{"compound": "amorphous Al2O3 on an amorphous SiO2 substrate", "system": "O atom (bonded to 1 Si at 1.73 Å and 2 Al at 1.83 to 1.85 Å; 4.2 Å from the defect's centre; 1.3 Å into the amorphous Al2O3 from the interface) at an O vacancy with added H (charge -1; 1.2 Å into the amorphous Al2O3 from the interface) in a stack", "method": "r²SCAN ΔSCF on HSE06 geometries", "remark": "atoms' shifts narrowly missed their lab check; one small model of the interface; atoms move off their sites", "ΔBE (O 1s, same atom, with defect minus without) [eV]": -0.96}
{"compound": "(2×1)-reconstructed Si(100) surface with each dimer atom capped by one H", "system": "O atom (in C10H14IrO4; bonded to C and Ir; one of 4 alike) of the adsorbed product of the step Si-H* + Ir(acac)3 → Si-Ir(acac)2* + Hacac, at a coverage of 0.85/nm²", "method": "PBEsol ΔSCF on r²SCAN+rVV10 geometries", "remark": "not checked against measurements; the product may have lower forms; less sure, as electrons probably drifted into a level that the hole pulls down", "core-level O 1s binding-energy shift (relative to O bonded to C and Ir in gaseous Ir(acac)3) [eV]": -0.18}
{"compound": "low-density amorphous InGaZnO4 (5.24 g/cm³)", "system": "O atom (neighbours Ga at 1.82 Å (which has 3 O), Zn at 1.86 Å (3 O), In at 2.24 Å (5 O); 2.65 Å from the defect) at an O vacancy holding one H (charge +1; as H on metal; the missing O was bonded to 2 Ga and 2 Zn; nearest metals Ga at 1.8 Å, Ga at 1.9 Å, Zn at 2.6 Å, Zn at 3.3 Å and Zn at 3.6 Å)", "method": "LAK ΔSCF on r²SCAN geometries", "remark": "not checked against measurements; a learned potential made the glass; without the cell's charged background, about 0.2 eV higher per unit of positive charge", "O 1s chemical shift in binding energy, referenced to the average of all O sites in the defect-free film [eV]": 0.40}
{"compound": "amorphous indium-zinc oxide (2:1 In:Zn)", "system": "O atom (neighbours Zn at 2.03 Å (which has 4 O), In at 2.16 Å (5 O), In at 2.21 Å (5 O), In at 2.47 Å (6 O); 2.4 Å from the defect) at interstitial H (charge -1; as H on metal; nearest metals In at 1.8 Å, In at 1.9 Å, Zn at 2.9 Å, In at 3.0 Å and Zn at 3.4 Å)", "method": "LAK ΔSCF on r²SCAN geometries", "remark": "not checked against measurements; a learned potential made the glass; usually not the lowest form at this charge; without the cell's charged background, about 0.2 eV higher per unit of positive charge", "O 1s chemical shift in binding energy, referenced to the average of all O sites in the defect-free film [eV]": -0.11}
{"compound": "a-In–Ga–Zn–O with cation ratio In:Ga:Zn = 1:1:4", "system": "O atom (of a hydroxyl; neighbours Zn at 2.01 Å (which has 4 O), Zn at 2.12 Å (4 O), In at 2.14 Å (5 O); H at 1.011 Å; 1.01 Å from the defect) at interstitial H (charge +1; as a hydroxyl; nearest metals Zn at 2.3 Å, Zn at 2.4 Å, Zn at 2.4 Å, In at 2.5 Å and Zn at 2.6 Å)", "method": "HSE06 ΔSCF on r²SCAN geometries", "remark": "a learned potential made the glass; includes a lasting rearrangement of the glass; without the cell's charged background, about 0.2 eV higher per unit of positive charge", "O 1s chemical shift in binding energy, referenced to the average of all O sites in the defect-free film [eV]": 1.48}
{"compound": "amorphous SiO2 on an amorphous InGaZnO4 substrate", "system": "O atom (bonded to 1 H at 0.98 Å, 1 Zn at 2.09 Å and 2 In at 2.23 to 2.26 Å; bonded to the added H; 2.5 Å into the amorphous InGaZnO4 from the interface) at a Ga vacancy with added H (charge -2; 2.9 Å into the amorphous InGaZnO4 from the interface) in a stack", "method": "HSE06 ΔSCF", "remark": "atoms' shifts narrowly missed their lab check; one small model of the interface; includes a wider rearrangement of the stack", "O 1s CLS vs. mean BE inside defect-free a-InGaZnO4 [eV]": 0.50}
{"compound": "sinoite (disilicon dinitride oxide)", "system": "O vacancy defect (VO), charge +2, atom: O with 2 Si at 1.62 Å, 3.3 Å from the defect", "method": "r²SCAN ΔSCF", "remark": "such values missed their lab check", "ΔE_B(O 1s) relative to the perfect crystal [eV]": 1.31, "initial-state term of ΔE_B(O 1s) (defective minus perfect crystal) [eV]": 1.30, "final-state term of the O 1s CLS (referenced to the defect-free bulk) [eV]": 0.01}
{"compound": "amorphous Al2O3 with 7.2 F atoms/nm²", "system": "O atom (bonded to C, and to Al of the surface) of intact adsorbed HCOOH, at a coverage of 0.90/nm²", "method": "r²SCAN ΔSCF on r²SCAN+rVV10 geometries", "remark": "not checked against measurements; one small patch, and a learned potential made the glass; the surface is metastable, as it has a lower form", "O 1s BE shift (reference: O attached to C in HCOOH vapor) [eV]": 1.61, "initial-state component of the O 1s binding energy shift with respect to O bound to C in gaseous HCOOH [eV]": 2.68, "core-hole screening part of the O 1s CLS relative to O bonded to C in an isolated HCOOH molecule [eV]": -1.07}
{"compound": "α-cristobalite SiO2(101) with 4.9 single silanols per nm²", "system": "O atom (in C4H13N2OZr; bonded to H and Zr; accepting an H bond from O) of the adsorbed product of the step O-Zr(NMe2)3* + H2O → O-Zr(NMe2)2(OH)* + HNMe2 (earlier: Zr(NMe2)4 binds at O-H and loses NMe2 as HNMe2), coverage 0.61 per nm²", "method": "HSE06 ΔSCF on r²SCAN+rVV10 geometries", "remark": "not checked against measurements; the product may have lower forms", "O 1s chemical shift referenced to the oxygen atom bonded to 2 H in the free H2O molecule [eV]": -2.53}
{"compound": "monoclinic hafnium oxide", "system": "Al-Sn pair (AlHf–SnHf), charge -3, atom: O with 1 Al at 1.84 Å, 1 Hf at 2.05 Å and 1 Sn at 2.21 Å, 1.8 Å from the defect", "method": "r²SCAN ΔSCF", "remark": "such values missed their lab check", "O 1s binding energy shift with respect to the corresponding site in the pristine bulk [eV]": -1.26, "O 1s XPS chemical shift vs. the mean of all oxygen sites in the defect-free crystal [eV]": -1.51, "initial-state O 1s binding-energy shift with respect to the corresponding site in the pristine crystal [eV]": -1.14, "final-state contribution to the O 1s core-level shift relative to the same site in the perfect crystal [eV]": -0.12}
{"compound": "amorphous In-Ga oxide (In:Ga = 1:2)", "system": "O atom (neighbours Ga at 1.81 Å (which has 5 O), Ga at 1.87 Å (5 O), In at 2.05 Å (7 O)), defect-free, quenched sample 1", "method": "LAK ΔSCF on r²SCAN geometries", "remark": "not checked against measurements; a learned potential made the glass", "O 1s chemical shift in binding energy, referenced to the average of all O sites in the defect-free film [eV]": -0.24}
{"compound": "Mo(110)-(2×1)-O (θ = 1/2, 3-fold hollow sites)", "system": "O atom (bonded to C; O-C 1.13 Å) of intact adsorbed Mo(CO)6, at a coverage of 0.89/nm²", "method": "r²SCAN ΔSCF on r²SCAN+rVV10 geometries", "remark": "not checked against measurements; at best metastable, as a reacted form is lower", "chemical shift ΔE_b of the O 1s photoelectron line against C-bonded O in Mo hexacarbonyl vapour, on adding the substrate's work function before adsorption [eV]": -1.60, "initial-state part of the O 1s shift (relative to O bonded to C in gaseous hexacarbonylmolybdenum, after adding the adsorbate-free surface's work function) [eV]": 0.38, "final-state (screening) part of the O 1s shift (relative to O bonded to C in gaseous hexacarbonylmolybdenum, after adding the adsorbate-free surface's work function) [eV]": -1.98}
{"compound": "interface model of orthorhombic Hf0.5Zr0.5O2(100) on a-SiO2", "system": "O atom (bonded to 2 Hf at 2.11 to 2.23 Å and 2 Zr at 2.13 to 2.22 Å; 2.4 Å from the defect's centre; 5.0 Å into the orthorhombic Hf0.5Zr0.5O2 from the interface) at an O vacancy (charge -2; 5.7 Å into the orthorhombic Hf0.5Zr0.5O2 from the interface) in a stack", "method": "r²SCAN ΔSCF on HSE06 geometries", "remark": "atoms' shifts narrowly missed their lab check; one small model of the interface; the alloy is an ordered stand-in", "core-level O 1s binding-energy shift (relative to the mean line inside the orthorhombic Hf0.5Zr0.5O2 without the defect) [eV]": -0.17}
{"compound": "Al2O3 on (0001) Al0.25Ga0.75N", "system": "O atom (bonded to 3 Ga at 1.92 to 2.23 Å and 1 Al at 1.94 Å; 0.1 Å from the defect's centre; 1.4 Å into the Al0.25Ga0.75N from the interface at the Ga face (0001) of Al0.25Ga0.75N) at an N vacancy (charge +3; 1.5 Å into the Al0.25Ga0.75N from the interface at the Ga face (0001) of Al0.25Ga0.75N) in a stack", "method": "PBEsol ΔSCF on HSE06 geometries", "remark": "atoms' shifts narrowly missed their lab check; one small model of the interface; the glass has partly ordered; includes a wider rearrangement of the stack; atoms move off their sites; not converged with the cell's size", "ΔBE (O 1s, same atom, with defect minus without) [eV]": 1.72, "O 1s binding-energy shift excluding final-state screening, vs. the same atom with no defect [eV]": 2.50}
{"compound": "clean RuAl(110) surface", "system": "O atom (in Cl2MoO2; bonded to Mo, and to Al and 2 Ru of the surface) of reacted MoO2Cl2 (split into Cl2MoO (on Al and Ru) and O (on Al and Ru)), at a coverage of 1.00/nm²", "method": "r²SCAN ΔSCF on r²SCAN+rVV10 geometries", "remark": "not checked against measurements; other products may be lower", "BE(O 1s) + Φ(adsorbate-free surface) − BE(O 1s, O bonded to Mo in MoO2Cl2 gas) [eV]": -3.57, "initial-state term of ΔE_B(O 1s) relative to O attached to Mo in MoO2Cl2 gas, after adding the work function Φ of the adsorbate-free surface [eV]": -0.85, "core-hole screening part of the O 1s CLS relative to O bonded to Mo in an isolated MoO2Cl2 molecule, with the pre-adsorption surface work function added to the binding energy [eV]": -2.72}
{"compound": "a-In–Ga–Zn–O with cation ratio In:Ga:Zn = 1:3:2", "system": "O atom (neighbours Zn at 1.93 Å (which has 4 O), Zn at 1.98 Å (4 O), Zn at 1.99 Å (4 O), Zn at 2.00 Å (4 O)), defect-free, melt-quenched sample 7", "method": "LAK ΔSCF on r²SCAN geometries", "remark": "not checked against measurements; a learned potential made the glass", "O 1s chemical shift in binding energy, referenced to the average of all O sites in the defect-free film [eV]": -0.50}